Relaxed structures from a DFT study of C on N's site in a stack of monoclinic HfO2(010) between TiN(001) electrodes with 7.5 more O per nm²

They can include metastable forms and reference structures, such as a clean host or a free molecule. Learned potentials proposed many of the starting structures, and made any amorphous part.

A periodic cell (CHf56N59O128Ti60), relaxed in r2SCAN:
304
Lattice="10.59 0 0 3.6134 10.0883 0 0.1705 -0.6816 30.7804" pbc="T T T"
Ti 1.587 4.245 0.027
Ti 3.902 5.969 0.047
Ti 12.766 8.484 0.04
Ti 3.305 1.725 0.161
N 10.106 4.834 0.212
N 5.966 5.484 0.239
N 8.3 7.234 0.155
N 9.595 0.372 0.336
N 1.234 2.167 0.317
N 7.588 3.092 0.331
N 3.602 3.853 0.295
N 12.445 6.375 0.258
N 4.275 7.979 0.338
N 10.719 8.887 0.254
N 6.591 9.702 0.347
N 5.316 1.429 0.353
Ti 10.034 4.72 2.132
Ti 8.332 7.224 2.099
Ti 7.705 3.013 2.233
Ti 9.466 0.492 2.291
N 7.405 0.911 2.254
Ti 5.357 1.332 2.332
N 3.277 1.744 2.348
Ti 1.187 2.174 2.307
N 12.108 4.278 2.271
N 8.031 5.141 2.292
Ti 5.992 5.537 2.28
N 3.913 5.948 2.303
Ti 12.424 6.378 2.307
N 12.756 8.466 2.319
Ti 10.674 8.902 2.257
Ti 6.61 9.68 2.321
N 0.939 0.048 2.365
N 9.752 2.611 2.386
N 5.649 3.445 2.385
Ti 3.627 3.859 2.363
N 10.362 6.801 2.377
N 6.309 7.61 2.384
Ti 4.253 8.038 2.364
N 8.65 9.298 2.361
Ti 12.086 4.295 4.428
N 10.067 4.701 4.446
Ti 12.731 8.462 4.449
Ti 0.914 0.066 4.48
N 9.45 0.491 4.458
Ti 7.398 0.908 4.466
N 5.346 1.326 4.481
Ti 3.291 1.745 4.454
N 1.22 2.175 4.454
Ti 9.742 2.626 4.456
N 7.711 3.022 4.482
Ti 5.679 3.438 4.486
N 3.589 3.854 4.464
Ti 8.047 5.113 4.483
N 5.985 5.526 4.472
Ti 3.909 5.952 4.465
N 12.424 6.377 4.46
Ti 10.368 6.791 4.453
N 8.342 7.204 4.486
Ti 6.321 7.613 4.503
N 4.231 8.049 4.478
N 10.699 8.882 4.458
Ti 8.669 9.278 4.481
N 6.6 9.726 4.483
N 12.098 4.287 6.545
N 0.927 0.07 6.588
Ti 9.439 0.486 6.614
N 3.267 1.766 6.567
Ti 1.212 2.223 6.621
N 9.759 2.609 6.568
N 5.654 3.438 6.614
Ti 3.567 3.862 6.577
N 8.05 5.102 6.561
Ti 5.989 5.526 6.641
N 3.906 5.955 6.629
Ti 4.19 8.045 6.583
N 12.758 8.463 6.554
N 8.658 9.294 6.55
Ti 6.632 9.728 6.633
N 7.392 0.905 6.68
Ti 5.327 1.322 6.652
Ti 7.736 3.001 6.686
Ti 12.414 6.364 6.676
N 10.375 6.765 6.65
N 6.301 7.623 6.66
Ti 10.705 8.896 6.718
Ti 8.376 7.186 6.821
Ti 10.074 4.675 6.861
N 9.49 0.426 8.585
N 5.195 1.446 8.602
N 1.237 2.2 8.59
N 3.554 3.917 8.597
N 4.225 8.054 8.645
N 10.82 8.835 8.618
N 6.585 9.731 8.62
N 7.681 3.008 8.687
N 5.98 5.519 8.672
N 8.276 7.08 8.726
Ti 0.9 0.089 8.781
N 10.089 4.641 8.797
C 12.441 6.378 8.758
Ti 5.649 3.423 8.903
Ti 3.894 5.944 8.9
Ti 6.241 7.656 8.93
Ti 7.484 0.853 9.041
Ti 3.16 1.961 9.179
Ti 10.374 6.903 9.303
Ti 12.792 8.385 9.285
Ti 9.713 2.607 9.532
Ti 12.152 4.201 9.463
Ti 8.002 5.084 9.602
Ti 8.332 9.832 9.704
O 1.061 0.38 10.524
O 6.422 0.352 10.495
O 8.632 1.286 10.617
O 2.731 3.048 10.679
O 5.572 3.305 10.679
O 3.742 0.835 10.787
O 11.316 7.829 10.827
O 6.061 7.938 10.816
O 10.886 3.063 10.852
O 3.951 5.873 10.854
O 9.332 6.172 10.875
O 8.611 3.731 10.991
O 13.653 8.413 11.033
O 11.981 5.266 11.058
O 6.911 5.529 11.08
O 8.553 8.595 11.112
Hf 4.813 9.114 11.943
Hf 10.269 4.715 12
Hf 5.178 4.767 12.005
Hf 12.877 6.797 12.12
Hf 10.265 9.157 12.061
Hf 7.595 7.064 12.211
Hf 2.985 1.954 12.379
Hf 8.315 2.109 12.403
O 6.807 0.86 13.041
O 1.479 0.769 13.058
O 4.431 3.26 13.278
O 11.372 5.885 13.328
O 6.109 5.976 13.333
O 9.739 3.291 13.443
O 6.361 8.431 13.394
O 11.67 8.357 13.407
O 1.836 3.231 13.527
O 7.073 3.348 13.486
O 3.483 5.683 13.451
O 8.748 5.735 13.47
O 3.687 8.228 13.464
O 9.031 8.277 13.504
O 9.397 0.822 13.623
O 4.12 0.809 13.681
Hf 11.029 1.931 14.435
Hf 5.712 1.964 14.418
Hf 4.926 7.004 14.565
Hf 10.245 6.97 14.563
Hf 3.068 4.2 14.89
Hf 8.36 4.224 14.921
Hf 7.598 9.269 14.902
Hf 12.893 9.253 14.872
O 0.387 0.225 15.585
O 5.695 0.249 15.588
O 4.721 5.302 15.679
O 10.001 5.307 15.713
O 1.648 2.826 16.006
O 4.3 2.828 15.954
O 6.949 2.843 15.979
O 9.596 2.827 15.998
O 6.154 7.907 15.971
O 11.457 7.902 15.971
O 3.493 7.877 16.052
O 8.792 7.883 16.061
O 8.331 0.252 16.337
O 7.39 5.348 16.288
O 12.689 5.331 16.267
O 3.032 0.254 16.357
Hf 5.739 4.226 17.055
Hf 11.032 4.209 17.065
Hf 4.921 9.281 17.07
Hf 10.222 9.283 17.058
Hf 3.047 1.965 17.482
Hf 8.346 1.957 17.484
Hf 7.52 7.013 17.511
Hf 12.81 7 17.504
O 1.333 0.907 18.176
O 6.629 0.905 18.175
O 5.816 5.936 18.21
O 11.118 5.93 18.212
O 4.477 3.342 18.51
O 9.772 3.341 18.531
O 1.833 3.355 18.617
O 7.128 3.356 18.609
O 3.658 8.393 18.559
O 6.306 8.398 18.604
O 8.956 8.4 18.559
O 11.604 8.392 18.605
O 3.17 5.929 18.936
O 8.464 5.933 18.938
O 3.974 0.906 18.969
O 9.271 0.895 18.965
Hf 5.7 1.962 19.644
Hf 10.992 1.957 19.65
Hf 4.876 7.006 19.649
Hf 10.173 7.007 19.648
Hf 3.107 4.221 20.081
Hf 8.4 4.22 20.081
Hf 7.582 9.269 20.08
Hf 12.874 9.264 20.086
O 0.395 0.234 20.764
O 5.688 0.243 20.767
O 4.813 5.298 20.797
O 10.108 5.295 20.794
O 1.677 2.828 21.128
O 6.969 2.835 21.128
O 6.15 7.872 21.116
O 11.445 7.87 21.124
O 4.325 2.835 21.175
O 9.617 2.827 21.172
O 3.506 7.884 21.223
O 8.801 7.886 21.203
O 7.455 5.296 21.522
O 12.758 5.291 21.522
O 3.037 0.23 21.557
O 8.329 0.233 21.555
Hf 5.763 4.227 22.228
Hf 11.053 4.215 22.218
Hf 4.935 9.262 22.247
Hf 10.227 9.268 22.246
Hf 3.062 1.945 22.66
Hf 8.351 1.944 22.67
Hf 7.54 7.018 22.666
Hf 12.834 7.001 22.677
O 1.338 0.884 23.374
O 6.629 0.885 23.395
O 11.184 5.878 23.446
O 5.885 5.894 23.469
O 4.492 3.349 23.684
O 9.78 3.346 23.669
O 6.333 8.4 23.727
O 8.976 8.4 23.737
O 1.83 3.321 23.76
O 7.117 3.322 23.764
O 3.682 8.399 23.778
O 11.623 8.384 23.751
O 8.572 5.92 24.019
O 3.984 0.915 24.148
O 9.264 0.89 24.139
O 3.264 5.924 24.055
Hf 10.974 1.959 24.825
Hf 4.915 7.03 24.841
Hf 10.212 7.003 24.812
Hf 5.681 1.969 24.857
Hf 3.058 4.222 25.165
Hf 8.332 4.258 25.166
Hf 7.544 9.293 25.298
Hf 12.858 9.264 25.31
O 10.835 0.332 26.047
O 5.562 0.316 26.111
O 9.543 2.95 26.223
O 11.498 7.881 26.243
O 6.146 7.996 26.208
O 1.627 2.796 26.331
O 6.901 2.874 26.33
O 4.304 3.008 26.278
O 4.501 5.549 26.292
O 9.826 5.491 26.263
O 8.83 7.934 26.297
O 7.201 5.344 26.405
O 12.47 5.253 26.398
O 3.549 7.966 26.45
O 8.151 0.282 26.689
O 2.885 0.372 26.665
Hf 10.258 9.116 27.329
Hf 4.992 9.28 27.348
Hf 10.987 4.158 27.518
Hf 5.708 4.41 27.59
Hf 8.313 2.07 27.672
Hf 2.82 6.453 27.727
Hf 8.303 6.503 27.739
Hf 3.173 2.109 27.789
O 10.03 2.624 28.61
O 11.669 5.697 28.646
O 4.934 2.806 28.709
O 6.602 5.92 28.713
O 9.957 7.486 28.741
O 0.626 0.302 28.939
O 1.932 3.288 28.907
O 7.259 3.403 28.913
O 9.245 5.041 28.853
O 4.052 5.346 28.895
O 7.679 8.13 28.901
O 13.011 7.919 29.041
O 5.255 8.18 29.042
O 6.322 -0.164 29.116
O 3.314 0.748 29.196
O 8.532 0.791 29.235
Ti 10.243 1.397 30.032
Ti 10.585 6.127 30.133
Ti 6.431 7.068 30.246
Ti 8.889 8.603 30.215
Ti 8.204 4.341 30.424
Ti 5.776 2.829 30.457
Ti 4.821 9.28 30.551
Ti 7.481 0.292 30.695

A periodic cell (CHf56N59O128Ti60), relaxed in r2SCAN:
304
Lattice="10.59 0 0 3.6134 10.0883 0 0.1705 -0.6816 30.7804" pbc="T T T"
Ti 12.104 4.258 0.018
Ti 3.829 5.973 0.021
Ti 12.686 8.488 0.029
Ti 3.231 1.738 0.142
N 8.23 7.241 0.133
N 10.034 4.846 0.199
N 5.897 5.51 0.213
N 12.368 6.389 0.234
N 10.656 8.897 0.247
N 9.528 0.378 0.334
N 5.239 1.441 0.333
N 1.165 2.172 0.3
N 7.508 3.097 0.325
N 3.534 3.86 0.278
N 4.2 7.984 0.327
N 6.516 9.703 0.33
Ti 9.958 4.727 2.123
Ti 8.259 7.234 2.078
N 7.328 0.921 2.241
Ti 7.63 3.018 2.222
N 12.031 4.287 2.244
Ti 10.595 8.915 2.234
Ti 9.389 0.507 2.261
Ti 5.279 1.336 2.302
N 3.198 1.753 2.318
Ti 1.108 2.182 2.289
Ti 3.544 3.872 2.334
N 7.953 5.154 2.271
Ti 5.913 5.556 2.263
N 3.832 5.961 2.284
Ti 12.348 6.38 2.283
Ti 4.171 8.045 2.336
N 12.681 8.476 2.308
N 8.572 9.309 2.334
Ti 6.525 9.688 2.304
N 0.858 0.054 2.359
N 9.671 2.616 2.376
N 5.57 3.458 2.357
N 10.285 6.81 2.355
N 6.225 7.621 2.359
N 5.258 1.339 4.431
Ti 3.201 1.763 4.418
N 1.137 2.183 4.431
Ti 9.667 2.625 4.444
Ti 5.591 3.474 4.45
N 3.508 3.867 4.437
Ti 12.012 4.299 4.401
N 9.989 4.71 4.429
Ti 7.963 5.132 4.45
N 5.899 5.54 4.447
Ti 3.822 5.965 4.436
N 12.345 6.387 4.434
Ti 10.299 6.807 4.422
Ti 12.652 8.475 4.427
N 10.616 8.891 4.433
Ti 8.584 9.268 4.447
Ti 0.809 0.072 4.483
N 9.365 0.501 4.458
Ti 7.319 0.914 4.489
N 7.627 3.042 4.452
N 8.261 7.214 4.452
Ti 6.233 7.614 4.477
N 4.145 8.056 4.469
N 6.513 9.734 4.452
N 3.194 1.773 6.507
N 12.026 4.283 6.512
N 7.96 5.126 6.543
N 12.662 8.49 6.513
N 8.554 9.309 6.495
N 0.83 0.077 6.582
Ti 9.329 0.496 6.646
N 7.285 0.921 6.629
Ti 5.211 1.356 6.561
Ti 1.142 2.228 6.569
N 9.676 2.613 6.559
Ti 7.636 3.035 6.615
N 5.566 3.457 6.57
Ti 3.485 3.874 6.561
Ti 5.907 5.554 6.616
N 3.817 5.969 6.611
N 10.297 6.784 6.607
N 6.223 7.636 6.616
Ti 4.074 8.062 6.64
Ti 6.571 9.713 6.557
Ti 12.321 6.383 6.714
Ti 10.618 8.879 6.65
Ti 9.997 4.687 6.776
Ti 8.295 7.2 6.785
N 5.132 1.44 8.548
N 1.249 2.132 8.549
N 7.571 3.041 8.641
N 3.507 3.903 8.562
N 5.92 5.546 8.646
N 4.239 8.047 8.603
N 10.486 8.92 8.598
N 6.508 9.768 8.615
Ti 0.946 0.137 8.652
N 9.28 0.638 8.705
Ti 7.168 0.871 8.736
N 9.954 4.584 8.693
C 12.358 6.261 8.701
N 8.209 7.089 8.685
Ti 5.587 3.452 8.877
Ti 3.754 5.944 8.862
Ti 6.155 7.679 8.92
Ti 3.175 1.868 9.165
Ti 10.482 7.06 9.248
Ti 9.59 2.708 9.308
Ti 12.119 4.077 9.398
Ti 7.959 5.219 9.407
Ti 8.401 9.766 9.711
Ti 12.965 9.23 10.169
O 0.567 0.079 10.463
O 6.38 0.502 10.477
O 2.697 2.963 10.648
O 5.486 3.263 10.645
O 10.844 3.058 10.65
O 3.643 0.708 10.812
O 3.889 5.708 10.824
O 9.349 6.097 10.79
O 6.161 7.91 10.798
O 11.469 7.879 10.8
O 8.579 3.28 10.962
O 11.925 5.16 10.999
O 7.012 5.431 11.034
O 8.728 8.548 11.078
O 3.334 8.115 11.311
O 8.635 0.227 11.388
Hf 10.209 4.613 11.912
Hf 5.243 4.762 11.938
Hf 4.986 9.112 12.033
Hf 12.846 6.571 12.077
Hf 10.416 9.234 12.052
Hf 7.715 7.027 12.17
Hf 3.103 1.995 12.38
Hf 8.368 1.977 12.504
O 1.508 0.852 12.937
O 6.781 0.844 13.148
O 6.133 6.027 13.241
O 4.524 3.328 13.29
O 11.316 5.779 13.254
O 9.807 3.249 13.431
O 11.806 8.265 13.426
O 6.556 8.449 13.361
O 7.171 3.299 13.539
O 8.764 5.713 13.458
O 3.487 5.778 13.518
O 9.162 8.286 13.487
O 1.941 3.236 13.555
O 3.96 8.446 13.666
O 9.443 0.846 13.828
O 4.144 0.864 13.757
Hf 11.118 1.936 14.478
Hf 5.759 1.999 14.489
Hf 10.346 6.971 14.536
Hf 5.033 7.007 14.588
Hf 3.142 4.219 14.921
Hf 8.449 4.217 14.937
Hf 13.006 9.212 14.916
Hf 7.714 9.271 14.914
O 0.5 0.254 15.649
O 5.776 0.262 15.629
O 4.817 5.294 15.679
O 10.092 5.305 15.701
O 1.73 2.839 16.033
O 4.37 2.845 15.988
O 7.029 2.846 16.025
O 9.682 2.835 16.019
O 6.263 7.918 15.968
O 11.542 7.887 15.984
O 3.6 7.856 16.12
O 8.896 7.872 16.061
O 2.177 5.341 16.294
O 7.474 5.351 16.296
O 3.133 0.248 16.392
O 8.433 0.224 16.406
Hf 5.82 4.235 17.086
Hf 11.102 4.221 17.082
Hf 5.016 9.283 17.098
Hf 10.313 9.28 17.075
Hf 8.424 1.95 17.502
Hf 3.121 1.964 17.506
Hf 7.61 7.019 17.515
Hf 12.885 7.008 17.533
O 1.42 0.905 18.215
O 6.706 0.905 18.201
O 5.893 5.949 18.218
O 11.184 5.932 18.232
O 4.549 3.349 18.532
O 9.843 3.346 18.547
O 1.902 3.361 18.636
O 7.198 3.361 18.631
O 3.735 8.407 18.599
O 6.39 8.395 18.618
O 9.031 8.403 18.569
O 11.676 8.39 18.632
O 8.536 5.935 18.948
O 4.05 0.912 18.991
O 9.344 0.904 18.997
O 3.245 5.932 18.953
Hf 5.772 1.965 19.658
Hf 11.06 1.963 19.666
Hf 4.948 7.011 19.663
Hf 10.239 7.012 19.664
Hf 3.172 4.226 20.096
Hf 8.465 4.225 20.095
Hf 7.649 9.276 20.094
Hf 12.943 9.271 20.106
O 0.454 0.244 20.792
O 5.751 0.247 20.787
O 4.875 5.305 20.811
O 10.167 5.304 20.813
O 1.738 2.835 21.145
O 7.031 2.839 21.145
O 6.212 7.879 21.13
O 11.506 7.874 21.146
O 4.387 2.839 21.189
O 9.679 2.834 21.187
O 3.57 7.887 21.243
O 8.862 7.889 21.212
O 2.224 5.298 21.534
O 7.51 5.302 21.529
O 3.093 0.235 21.566
O 8.387 0.236 21.573
Hf 5.819 4.232 22.238
Hf 11.109 4.221 22.231
Hf 4.992 9.265 22.262
Hf 10.285 9.271 22.26
Hf 8.404 1.95 22.676
Hf 3.113 1.953 22.663
Hf 7.593 7.025 22.669
Hf 12.888 7.01 22.685
O 1.395 0.887 23.391
O 6.685 0.888 23.409
O 5.94 5.899 23.48
O 11.24 5.881 23.462
O 4.536 3.357 23.692
O 9.826 3.353 23.678
O 6.386 8.403 23.74
O 9.029 8.403 23.744
O 1.875 3.323 23.767
O 7.162 3.323 23.768
O 3.735 8.405 23.794
O 11.674 8.386 23.774
O 8.629 5.925 24.015
O 4.04 0.915 24.142
O 9.316 0.891 24.145
O 3.319 5.931 24.055
Hf 11.015 1.959 24.825
Hf 10.262 7.005 24.821
Hf 5.72 1.969 24.852
Hf 4.965 7.032 24.851
Hf 3.093 4.239 25.165
Hf 8.366 4.274 25.162
Hf 7.59 9.302 25.298
Hf 12.905 9.271 25.324
O 5.605 0.321 26.116
O 10.878 0.34 26.058
O 9.559 2.954 26.221
O 6.197 7.998 26.224
O 1.644 2.805 26.336
O 6.91 2.888 26.33
O 4.323 3.015 26.28
O 9.838 5.501 26.264
O 4.519 5.558 26.291
O 8.872 7.945 26.295
O 11.549 7.872 26.272
O 7.205 5.35 26.384
O 12.481 5.257 26.389
O 3.594 7.981 26.46
O 2.922 0.393 26.641
O 8.18 0.29 26.684
Hf 10.291 9.117 27.336
Hf 5.045 9.292 27.351
Hf 10.989 4.159 27.509
Hf 5.709 4.401 27.571
Hf 8.309 2.084 27.66
Hf 2.793 6.489 27.712
Hf 8.28 6.523 27.72
Hf 3.163 2.13 27.78
O 10.017 2.631 28.612
O 11.635 5.715 28.625
O 4.907 2.816 28.717
O 6.575 5.924 28.69
O 9.918 7.494 28.74
O 9.211 5.054 28.837
O 0.565 0.267 28.927
O 1.906 3.303 28.899
O 7.244 3.415 28.898
O 4.005 5.362 28.885
O 7.632 8.146 28.878
O 12.941 7.942 29.033
O 5.205 8.153 29.033
O 6.273 -0.16 29.11
O 3.222 0.745 29.173
O 8.477 0.809 29.228
Ti 10.208 1.38 30.005
Ti 10.539 6.123 30.113
Ti 6.375 7.039 30.235
Ti 8.828 8.606 30.195
Ti 8.161 4.357 30.402
Ti 5.714 2.848 30.469
Ti 4.763 9.251 30.538
Ti 7.415 0.315 30.68

A periodic cell (CHf56N59O128Ti60), relaxed in r2SCAN:
304
Lattice="10.59 0 0 3.6134 10.0883 0 0.1705 -0.6816 30.7804" pbc="T T T"
Ti 1.542 4.232 0.038
Ti 3.844 5.971 0.034
Ti 12.709 8.477 0.056
Ti 3.251 1.706 0.17
N 10.055 4.833 0.225
N 5.913 5.488 0.249
N 8.257 7.222 0.164
N 9.545 0.363 0.349
N 1.187 2.157 0.324
N 7.524 3.09 0.347
N 3.551 3.85 0.312
N 12.396 6.367 0.283
N 10.673 8.877 0.272
N 5.266 1.419 0.358
N 4.221 7.966 0.356
N 6.541 9.692 0.354
Ti 9.98 4.712 2.148
Ti 8.283 7.218 2.11
Ti 9.418 0.486 2.298
N 7.354 0.904 2.262
Ti 5.299 1.32 2.338
Ti 1.137 2.176 2.327
Ti 7.654 3.007 2.251
N 12.054 4.269 2.291
N 7.976 5.138 2.307
Ti 5.937 5.54 2.284
N 3.86 5.939 2.334
Ti 12.363 6.359 2.347
N 12.703 8.46 2.347
Ti 10.621 8.897 2.274
Ti 6.552 9.667 2.337
N 0.883 0.035 2.376
N 3.226 1.737 2.35
N 9.696 2.604 2.397
N 5.593 3.442 2.394
Ti 3.575 3.856 2.371
N 10.31 6.793 2.4
N 6.251 7.603 2.398
Ti 4.194 8.027 2.38
N 8.597 9.29 2.369
Ti 0.851 0.053 4.494
N 9.394 0.483 4.47
Ti 7.349 0.901 4.475
N 5.293 1.32 4.474
Ti 3.234 1.736 4.456
N 1.165 2.16 4.458
Ti 9.691 2.622 4.466
N 7.656 3.019 4.488
Ti 5.623 3.439 4.49
N 3.534 3.844 4.475
Ti 12.035 4.273 4.451
N 10.013 4.695 4.459
Ti 7.987 5.108 4.492
N 5.93 5.52 4.478
Ti 3.855 5.943 4.52
N 12.369 6.368 4.514
Ti 10.302 6.789 4.479
N 8.281 7.203 4.507
Ti 6.261 7.609 4.526
N 4.167 8.041 4.496
Ti 12.669 8.462 4.475
N 10.642 8.877 4.475
Ti 8.616 9.272 4.487
N 6.543 9.722 4.484
N 0.869 0.058 6.596
Ti 9.377 0.479 6.627
Ti 5.277 1.315 6.614
N 3.226 1.747 6.57
Ti 1.159 2.223 6.588
N 9.703 2.594 6.584
N 5.607 3.428 6.612
Ti 3.537 3.836 6.594
N 12.047 4.269 6.606
N 7.98 5.113 6.571
Ti 5.939 5.527 6.643
Ti 12.325 6.327 6.62
Ti 4.108 8.038 6.611
N 12.682 8.446 6.618
N 8.593 9.303 6.569
Ti 6.572 9.726 6.605
N 7.34 0.905 6.672
Ti 7.678 2.989 6.658
N 3.844 5.943 6.685
N 10.316 6.773 6.677
N 6.232 7.627 6.67
Ti 10.646 8.899 6.7
Ti 8.32 7.201 6.773
Ti 9.992 4.682 6.869
N 9.421 0.413 8.602
N 5.212 1.394 8.596
N 1.206 2.152 8.562
N 3.572 3.858 8.59
N 6.566 9.728 8.633
N 7.639 3 8.693
N 9.906 4.664 8.74
N 5.956 5.5 8.699
N 8.223 7.243 8.744
N 4.156 8.059 8.662
N 10.614 8.897 8.661
Ti 0.858 0.107 8.778
Ti 3.915 5.945 8.838
Ti 5.579 3.403 8.913
Ti 6.214 7.72 8.906
Ti 7.37 0.887 9.058
C 12.361 6.315 9.069
Ti 3.235 1.75 9.21
Ti 1.603 3.95 9.264
Ti 10.286 6.944 9.307
Ti 12.745 8.511 9.338
Ti 9.574 2.635 9.474
Ti 7.906 5.092 9.546
Ti 8.486 9.614 9.504
O 11.886 5.722 10.3
O 6.356 0.421 10.549
O 1.05 0.451 10.516
O 8.609 1.3 10.626
O 2.702 3.029 10.653
O 5.509 3.313 10.696
O 10.916 3.263 10.712
O 3.77 0.774 10.762
O 6.048 7.949 10.827
O 11.34 7.975 10.843
O 3.859 5.909 10.878
O 9.249 6.209 10.858
O 8.563 3.725 10.975
O 13.664 8.553 11.018
O 6.874 5.537 11.075
O 8.552 8.613 11.126
Hf 10.2 4.74 11.878
Hf 4.878 9.188 11.924
Hf 5.146 4.814 11.981
Hf 12.973 6.963 12.128
Hf 10.243 9.21 12.065
Hf 7.593 7.081 12.184
Hf 3.108 1.952 12.321
Hf 8.351 2.103 12.418
O 1.578 0.808 13.04
O 11.397 5.923 13.017
O 6.88 0.86 13.104
O 4.498 3.288 13.285
O 6.123 5.978 13.324
O 9.807 3.322 13.364
O 8.788 5.736 13.436
O 3.717 8.229 13.394
O 6.387 8.449 13.41
O 11.711 8.37 13.422
O 1.921 3.25 13.503
O 7.141 3.344 13.516
O 3.48 5.73 13.471
O 9.062 8.264 13.506
O 9.482 0.837 13.602
O 4.204 0.809 13.677
Hf 5.766 1.979 14.442
Hf 11.11 1.965 14.395
Hf 10.327 6.964 14.482
Hf 4.969 7.021 14.555
Hf 3.134 4.194 14.878
Hf 8.424 4.236 14.903
Hf 7.658 9.27 14.9
Hf 12.943 9.29 14.875
O 0.46 0.238 15.55
O 5.743 0.252 15.605
O 10.133 5.29 15.606
O 4.798 5.309 15.663
O 11.507 7.897 15.945
O 1.711 2.832 15.989
O 4.36 2.833 15.959
O 7.006 2.849 15.995
O 9.652 2.838 15.967
O 3.539 7.899 16.024
O 6.209 7.906 15.971
O 8.866 7.86 16.037
O 8.387 0.259 16.33
O 2.168 5.335 16.257
O 7.484 5.344 16.299
O 3.09 0.256 16.357
Hf 11.091 4.213 17.044
Hf 10.275 9.272 17.049
Hf 5.796 4.237 17.057
Hf 4.974 9.294 17.058
Hf 3.101 1.971 17.48
Hf 8.393 1.972 17.477
Hf 7.576 7.026 17.502
Hf 12.857 7.006 17.485
O 1.377 0.918 18.162
O 6.684 0.904 18.172
O 5.866 5.948 18.2
O 11.148 5.941 18.176
O 4.528 3.349 18.506
O 9.819 3.348 18.509
O 3.704 8.398 18.54
O 9 8.405 18.545
O 1.879 3.364 18.604
O 7.177 3.36 18.611
O 6.351 8.409 18.599
O 11.652 8.391 18.595
O 3.207 5.938 18.93
O 8.504 5.943 18.942
O 4.018 0.912 18.969
O 9.316 0.902 18.958
Hf 5.748 1.961 19.639
Hf 11.033 1.963 19.642
Hf 4.918 7.013 19.64
Hf 10.217 7.008 19.64
Hf 3.15 4.228 20.078
Hf 8.441 4.228 20.082
Hf 7.621 9.274 20.081
Hf 12.915 9.27 20.081
O 0.439 0.236 20.751
O 5.73 0.243 20.763
O 4.858 5.302 20.786
O 10.159 5.294 20.779
O 1.717 2.833 21.12
O 7.008 2.837 21.127
O 6.188 7.875 21.113
O 11.483 7.873 21.119
O 4.364 2.839 21.173
O 9.656 2.83 21.165
O 3.543 7.889 21.217
O 8.84 7.886 21.197
O 2.211 5.292 21.525
O 7.497 5.296 21.525
O 3.075 0.233 21.557
O 8.371 0.233 21.554
Hf 5.796 4.228 22.227
Hf 11.091 4.216 22.219
Hf 4.969 9.264 22.248
Hf 10.264 9.267 22.247
Hf 8.383 1.947 22.669
Hf 3.094 1.951 22.659
Hf 7.572 7.022 22.666
Hf 12.868 7.006 22.677
O 1.364 0.89 23.367
O 6.659 0.887 23.39
O 11.209 5.884 23.439
O 5.91 5.9 23.463
O 9.808 3.347 23.665
O 4.519 3.352 23.683
O 6.363 8.403 23.729
O 9.007 8.398 23.734
O 1.857 3.323 23.76
O 7.144 3.322 23.763
O 3.713 8.399 23.777
O 11.653 8.384 23.758
O 8.597 5.922 24.021
O 4.011 0.915 24.146
O 9.289 0.89 24.144
O 3.285 5.928 24.061
Hf 10.998 1.957 24.827
Hf 4.94 7.027 24.847
Hf 10.238 7 24.818
Hf 5.704 1.966 24.854
Hf 3.079 4.226 25.174
Hf 8.353 4.262 25.17
Hf 7.569 9.295 25.301
Hf 12.883 9.266 25.321
O 10.869 0.326 26.046
O 5.593 0.311 26.106
O 9.555 2.945 26.223
O 6.171 7.992 26.213
O 1.64 2.796 26.335
O 6.91 2.875 26.332
O 4.318 3.002 26.281
O 4.516 5.546 26.293
O 9.838 5.489 26.262
O 8.851 7.934 26.301
O 11.524 7.871 26.257
O 12.481 5.248 26.406
O 7.209 5.34 26.403
O 3.571 7.971 26.461
O 8.174 0.277 26.699
O 2.912 0.374 26.664
Hf 10.276 9.109 27.342
Hf 5.023 9.278 27.361
Hf 10.988 4.153 27.526
Hf 5.715 4.398 27.588
Hf 8.314 2.072 27.678
Hf 2.799 6.474 27.732
Hf 8.29 6.509 27.745
Hf 3.17 2.116 27.797
O 10.028 2.616 28.616
O 4.913 2.815 28.727
O 11.653 5.696 28.653
O 6.587 5.908 28.715
O 9.935 7.483 28.75
O 0.586 0.267 28.942
O 1.917 3.287 28.917
O 7.25 3.4 28.914
O 9.227 5.039 28.854
O 4.018 5.354 28.905
O 7.648 8.125 28.906
O 5.216 8.149 29.049
O 6.291 -0.171 29.122
O 12.962 7.921 29.057
O 3.263 0.744 29.196
O 8.493 0.802 29.249
Ti 10.22 1.37 30.03
Ti 10.556 6.111 30.146
Ti 8.859 8.597 30.221
Ti 6.394 7.052 30.256
Ti 8.173 4.342 30.426
Ti 5.729 2.828 30.486
Ti 4.773 9.249 30.565
Ti 7.437 0.3 30.71
